Computed values

PBE run on β-Si3N4 in P63/m, P63 starting geometry finished: energy relative to the P63/m phase = 0.00 meV per atom